DFT results

At the r²SCAN level, ordered W$_{0.5}$Mo$_{0.5}$O$_3$ (space group Fm-3m, no. 225) shows a formation energy of -2.14 eV per atom. At the PET-MAD-S 1.6 (machine-learned potential) level, ordered Ga$_{0.25}$Al$_{0.75}$As (space group Amm2, no. 38) (-2.4% biaxial strain in the (100) plane) (remark: without LO-TO splitting) shows a highest zone-center phonon frequency of 393 cm⁻¹. At the PET-MAD-S 1.6+D3(BJ) (machine-learned potential) level, ordered AlP$_{0.8}$Sb$_{0.1}$As$_{0.1}$ (space group Pm, no. 6) shows a formation energy of -0.63 eV per atom. According to GGA-PBE, vacancy-ordered double perovskite Cs2SnCl6 (space group Fm-3m) has a density of 3.201 g/cm³, a mean distance to the nearest neighbour of 2.772 Å, a lattice constant a of 10.74 Å and a mean distance from the Sn site to its 6 nearest neighbours of 2.478 Å. In experiments on it, a = 10.35 Å (K2PtCl6 type).